Q: What does LDA give for a MnAuCuAl(110) slab (#216) (d_slab = 4.3 Å)?
A: The density of electronic states g(E) within roughly 0.2 eV on either side of the Fermi level is 0.524 states/eV per atom and the maximum site-projected spin moment is 4.003 Bohr magnetons.

Q: What does PBEsol give for a NbCoB2(010) slab (#62) (d_slab = 7.9 Å)?
A: The density of electronic states g(E) within roughly 0.2 eV on either side of the Fermi level is 0.595 states/eV per atom.